Computed values

When AgMg4 (#139) is calculated with r2SCAN meta-GGA, the resistivity times mean free path along worst axis is 11.7 ×10⁻¹⁶ Ω m².